Calculated properties

S substituting for Ni at the coincidence interface of Pnma NiSi(010) with two sheets of graphene, substituting for Ni 1.2 Å from the interface plane, one solute atom per 1.13 nm², matched at 4:21 surface cells, rotated by 12.6°, graphene strained by 2.4% and 1% by r²SCAN+rVV10 (remark: not checked against measurements; an idealized interface, with no sites tried inside the graphene; the solute relaxes over 1 Å off that site) => segregation energy from a substitutional site in bulk NiSi (negative if bound) -3.71 eV
Si_Ni substitutional defect at the (011) twin boundary in MnP-type NiSi, substituting on the most compressed Ni site, one antisite atom per 0.66 nm² by r2SCAN meta-GGA (remark: not checked against measurements) => segregation energy from a substitutional site in bulk NiSi (negative if bound) -0.25 eV
S substituting for Si at the coincidence interface of Pnma NiSi(010) with Ta-terminated WC-type TaN(0001), solute occupying the most open Si site, one per 1.42 nm², surface cells matched 5:19, rotated by 7.4°, TaN strained 3.5% and -3% by r2SCAN meta-GGA (remark: not checked against measurements; an idealized interface, with no sites tried inside the TaN) => segregation energy from a substitutional site in bulk NiSi (negative if bound) -0.68 eV